Simulation summary

According to r²SCAN+rVV10, ScBiTe3 (space group R3m) (at T = 300 K) has a κ_lat (a axis) of 3.0 W/m-K, a lattice thermal conductivity along [010] of 3.0 W/m-K and a lattice thermal conductivity κ_l in the c direction of 0.97 W/m-K.
According to r²SCAN+rVV10, GaGeAsS (space group P3m1) (at 600 K) has a κ_lat of 9.1 W/m-K, a monoisotopic lattice thermal conductivity of 9.3 W/m-K, a lattice thermal conductivity κ_L for 100 nm grains of 5.9 W/m-K, a thermal diffusivity α (lattice only) of 5.2 mm²/s, a volumetric heat capacity at constant volume of 1.75 MJ/(m³ K) and an anharmonic phonon linewidth as a percentage of phonon frequency (weighted by heat capacity) of 1.5.